First-principles data

With PBEsol, we obtain for Ba2ZnAl7 (space group P-4m2) an elastic constant C44 of 40.92 GPa, a Poisson's ratio (Hill) of 0.234, a polycrystalline longitudinal elastic wave velocity vl of 5.163 km/s, a polycrystalline shear wave velocity of 3.043 km/s and a ΘD (elastic) of 355.0 K.
Calculations on CuSc2Si2 (space group P4/mbm) with HSE06 yield a softest optical mode frequency at q = 0 (negative if unstable) of 96.70 cm⁻¹.
Calculations on fluorite-type nickel disilicide ((110) in-plane biaxial strain of +1.5%) with MACE-MPA-0 (machine-learned potential) yield an E(ε) − E(0) of 3.912 meV/atom and a half-trace of the in-plane stress tensor (compression negative) of 3.011 GPa.
With r2SCAN+D3(BJ), we obtain for beta-gallium monotelluride (-1.2% uniaxial strain parallel to [1-100]) an a of 4.035 Å, a lattice parameter c of 17.05 Å, a ρ of 5.414 g/cm³, an average nearest-neighbor distance of 2.538 Å, a minimum first-shell distance around Te of 2.653 Å and a longest Te–neighbour distance in the first coordination sphere of 2.661 Å. In experiments on unstrained GaTe (hexagonal, layered, P63/mmc), a = 4.02, c = 16.71 Å. In experiments on unstrained GaTe (monoclinic, C2/m), the density is 5.44 g/cm³.